r2SCAN+rVV10 predicts that TiRhCu (I4mm) has a formation energy of -0.52 eV per atom.

optB86b-vdW predicts that Cd2MnCl6 (P-31m) (remark: doubtful: it includes the strain energy of another functional's geometry) has a formation energy of -1.23 eV per atom.

MACE-MPA-0 (machine-learned potential) predicts that ZrRuNiMg (F-43m) has a formation energy of -0.35 eV per atom.

r2SCAN gives ZrTiMoN3 (P312) a formation energy of -1.25 eV per atom.

r2SCAN+SOC gives Ti4Pd (I4/mmm) a formation energy of -0.24 eV per atom.

SevenNet-l3i5 (machine-learned potential) gives LiAgO2 (C2/c) a formation energy of -0.68 eV per atom.

MACE-MPA-0 (machine-learned potential) predicts that W2Mo (P4/mmm) has a formation energy of 0.00 eV per atom.

r2SCAN predicts that LuTiNO2 (I212121) has a formation energy of -2.95 eV per atom.

LDA gives Zr3S2Te4 (P3m1) (remark: doubtful: it includes the strain energy of another functional's geometry) a formation energy of -1.11 eV per atom.

LDA gives AgCa2Br5 (C2/c) (remark: doubtful: it includes the strain energy of another functional's geometry) a formation energy of -1.94 eV per atom.

PBEsol predicts that Heusler MnNi2Sb (Fm-3m) has a formation energy of -0.10 eV per atom.

mBEEF gives ZrPd4Pt4 (Cm) (remark: doubtful: it includes the strain energy of another functional's geometry) a formation energy of -0.52 eV per atom.